First-principles data

Within r2SCAN, an O atom (bonded to 2 In and 1 Ga; 2.46 Å from the defect) at interstitial H (charge +1; as a hydroxyl; nearest metals In at 2.5 Å, In at 2.6 Å, In at 2.8 Å, In at 2.9 Å and Ga at 3.1 Å) in amorphous In-Ga-Zn oxide (In:Ga:Zn = 2:3:1) (remark: such values missed their lab check; a learned potential made the glass) is found to have a ¹⁷O quadrupole coupling C_Q (eQV_zz/h) of 5.67 MHz and a quadrupolar asymmetry parameter η_Q of 0.65.

Within r2SCAN, an O atom (bonded to 1 In and 2 Ga at 1.85 to 2.19 Å) in amorphous In-Ga oxide (In:Ga = 1:1) (defect-free, quenched sample 8) (remark: such values missed their lab check; a learned potential made the glass) is found to have a ¹⁷O quadrupole coupling C_Q (eQV_zz/h) of 2.95 MHz and a quadrupolar asymmetry parameter η_Q of 0.67.

Within r2SCAN, an O atom (bonded to 4 In at 2.07 to 2.22 Å) in amorphous In-Zn oxide (In:Zn = 2:1) (defect-free, quenched sample 4) (remark: such values missed their lab check; a learned potential made the glass; the sign means little, as η is near 1) is found to have a ¹⁷O quadrupole coupling C_Q (eQV_zz/h) of 1.38 MHz and a quadrupolar asymmetry parameter η_Q of 0.91.

An O atom (bonded to 1 In, 1 Ga and 1 Zn; 2.54 Å from the defect) at an O vacancy with one H 2.0 Å away (charge -1; as H on metal; the missing O was bonded to 3 In and 1 Ga; the metals nearest to the vacant site are Ga at 1.8 Å, In at 1.8 Å, In at 2.2 Å, In at 2.4 Å and Ga at 3.8 Å) in amorphous In-Ga-Zn oxide (In:Ga:Zn = 3:2:1) was studied in LAK on r²SCAN geometries (remark: such values missed their lab check; a learned potential made the glass; it may ionize in a larger cell; metals trap two of the electrons, and in HSE06 such forms are almost never as stable as charge +1), where its ¹⁷O quadrupole coupling C_Q (eQV_zz/h) equals 4.90 MHz.

Within r2SCAN, an O atom (bonded to 1 In, 1 Ga and 2 Zn; 3.99 Å from the defect) at an O vacancy with one H 2.2 Å away (charge -1; as H on metal; the missing O was bonded to 1 In, 1 Ga and 2 Zn; the metals nearest to the vacant site are Ga at 1.7 Å, Zn at 1.8 Å, Zn at 2.3 Å, In at 2.4 Å and Zn at 2.9 Å) in InGaZnO4 quenched into the amorphous state at 3 K ps⁻¹ (remark: such values missed their lab check; a learned potential made the glass; metals trap two of the electrons, and in HSE06 such forms are almost never as stable as charge +1) is found to have a ¹⁷O quadrupole coupling C_Q (eQV_zz/h) of 1.77 MHz and a quadrupolar asymmetry parameter η_Q of 0.58.

An O atom (bonded to 2 In and 1 Zn; to 3 In and 1 Zn without the defect; 3.35 Å from the defect) at an O vacancy (charge 0; the missing O was bonded to 2 In, 1 Ga and 1 Zn; nearest metals Zn at 1.5 Å, Ga at 1.6 Å, In at 2.7 Å, In at 2.7 Å and Zn at 3.2 Å) in amorphous indium gallium zinc oxide with an atomic ratio of In:Ga:Zn = 2:1:2 was studied in HSE06 on r²SCAN geometries (remark: such values missed their lab check; a learned potential made the glass), where its ¹⁷O quadrupole coupling C_Q (eQV_zz/h) equals 5.37 MHz.

An O atom (bonded to 1 In, 2 Ga and 1 Zn; 3.11 Å from the defect) at an O vacancy (charge 0; the missing O was bonded to 2 Ga and 1 Zn; nearest metals Ga at 1.5 Å, Ga at 1.6 Å, Zn at 2.4 Å, Ga at 3.3 Å and Zn at 3.5 Å) in amorphous indium gallium zinc oxide with an atomic ratio of In:Ga:Zn = 1:3:6 was studied in LAK on r²SCAN geometries (remark: such values missed their lab check; a learned potential made the glass), where its ¹⁷O quadrupole coupling C_Q (eQV_zz/h) equals -2.57 MHz.

An O atom (bonded to 2 In and 1 Ga; 3.63 Å from the defect) at an O vacancy (charge 0; the missing O was bonded to 1 In and 2 Ga; nearest metals Ga at 1.3 Å, Ga at 1.4 Å, In at 2.6 Å, Ga at 3.3 Å and In at 3.7 Å) in indium gallium oxide (amorphous, 1 In per 5 Ga) was studied in HSE06 on r²SCAN geometries (remark: such values missed their lab check; a learned potential made the glass), where its ¹⁷O quadrupole coupling C_Q (eQV_zz/h) equals 5.74 MHz.

Within LAK on r²SCAN geometries, an O atom (bonded to 1 In and 3 Ga; 2.81 Å from the defect) at interstitial H (charge -1; as H on metal; nearest metals Ga at 1.6 Å, Ga at 2.1 Å, In at 3.1 Å, Ga at 3.3 Å and Ga at 3.4 Å) in amorphous indium gallium zinc oxide with an atomic ratio of In:Ga:Zn = 1:4:1 (remark: such values missed their lab check; a learned potential made the glass; usually not the lowest form at this charge; includes a lasting rearrangement of the glass) is found to have a ¹⁷O quadrupole coupling C_Q (eQV_zz/h) of -2.46 MHz.

Within LAK on r²SCAN geometries, an O atom (bonded to 3 In; 3.50 Å from the defect) at interstitial H (charge +1; as a hydroxyl; nearest metals Ga at 2.4 Å, In at 2.6 Å, In at 2.8 Å, In at 2.9 Å and Zn at 3.2 Å) in amorphous In-Ga-Zn oxide (In:Ga:Zn = 10:1:1) (remark: such values missed their lab check; a learned potential made the glass; includes a lasting rearrangement of the glass) is found to have a ¹⁷O quadrupole coupling C_Q (eQV_zz/h) of 4.19 MHz.

An O atom (bonded to 2 In and 1 Ga; 2.96 Å from the defect) at an O vacancy (charge 0; the missing O was bonded to 3 In and 1 Zn; nearest metals In at 1.9 Å, Zn at 2.3 Å, In at 2.4 Å, In at 2.5 Å and Zn at 2.8 Å) in amorphous indium gallium zinc oxide with an atomic ratio of In:Ga:Zn = 2:1:3 was studied in LAK on r²SCAN geometries (remark: such values missed their lab check; a learned potential made the glass; it may ionize in a larger cell), where its ¹⁷O quadrupole coupling C_Q (eQV_zz/h) equals 4.22 MHz.

Within HSE06 on r²SCAN geometries, an O atom (bonded to 2 In and 1 Ga; 3.71 Å from the defect) at an O vacancy (charge 0; the missing O was bonded to 2 In and 1 Ga; nearest metals In at 1.6 Å, Ga at 1.7 Å, In at 2.2 Å, In at 3.1 Å and Zn at 3.5 Å) in amorphous In-Ga-Zn oxide (In:Ga:Zn = 3:1:1) (remark: such values missed their lab check; a learned potential made the glass) is found to have a ¹⁷O quadrupole coupling C_Q (eQV_zz/h) of 5.30 MHz.